Calculated properties

r2SCAN molecular dynamics predicts that one impact of a neutral 35 eV Ar atom on bare TiN(100) (incident along the normal, aimed at a point 0.1 Å from the highest atom, which is N, on a line that passes 0.10 Å from N at the top and 0.10 Å from Ti 2.2 Å below the top, slab at 0 K, depths below the host's highest atom, negative above it) (remark: one trajectory, not a mean) has a gain in potential energy (at 37.2 fs) of 18.80 eV, a gain in potential energy (at 63.5 fs) of 23.07 eV, a gain in potential energy (at 100.1 fs) of 13.88 eV, a gain in potential energy (at 113.6 fs) of 11.52 eV, a gain in potential energy (at 124.9 fs) of 10.22 eV and a gain in potential energy (at 146.8 fs) of 11.36 eV.
r2SCAN molecular dynamics predicts that one impact of a neutral 50 eV Ar atom on bare Cu(111) (incident at 30° from the normal, on a line that passes 0.44 Å from Cu at the top and 1.77 Å from Cu at the top, slab at 0 K, depths below the host's highest atom, negative above it) (remark: one trajectory, not a mean) has a gain in potential energy (at 23.6 fs) of 26.62 eV, a gain in potential energy (at 32.6 fs) of 8.23 eV, a gain in potential energy (at 48.4 fs) of 10.64 eV, a gain in potential energy (at 64.5 fs) of 16.64 eV, a gain in potential energy (at 72.5 fs) of 16.14 eV and a gain in potential energy (at 88.5 fs) of 18.95 eV.
r2SCAN molecular dynamics predicts that the recoil ejection of Al from the surface of bare α-Al2O3(0001) (Al recoil of 24.06 eV, one trajectory, polar 50° from the outward normal, azimuth random among open directions, Al outermost with 3 bonds to surface O atoms, 1.37 nm² cell, 0 K) has a gain in potential energy (at 57.26 fs) of 15.11 eV and a gain in potential energy (at 70.93 fs) of 15.18 eV.